Al (aluminum), (10-11)-oriented film, approx. thickness 11 Å, Cu instead of the outermost Al / DFT (r2SCAN) / workfunction: 4.34 eV
Y5PdCu4 (101) [P4/mmm], 10.1 Å thin film / r²SCAN+D3(BJ) / workfunction: 3.48 eV
V2FePt3 (010) [Cmmm], 22.6 Å thin film / r²SCAN+rVV10 (remark: not the ground state; doubtful: the cells may be in different spin or electronic states, so their differences needn't come from the stated change) / workfunction: 4.75 eV
IrNi4, (100)-oriented film, ~8 Å slab cut parallel to the {310} planes of the cubic parent structure / DFT (r2SCAN) (remark: doubtful) / workfunction: 4.74 eV
La2Sc4Ge3O2 (101) [I4/mmm], 4.2 Å thin film / DFT (LDA) / workfunction: 2.66 eV
YFePdSi2 (100) [I-4m2], 7.9 Å thin film / HISS (remark: doubtful) / workfunction: 4.22 eV
MoCo5 (10-10) [P-62m], 3.8 Å thin film / DFT-PBEsol / workfunction: 4.70 eV
MgRuO4, (001)-oriented film, ~8 Å slab cut parallel to the {101} planes of the tetragonal parent structure / DFT-PBEsol / workfunction: 5.47 eV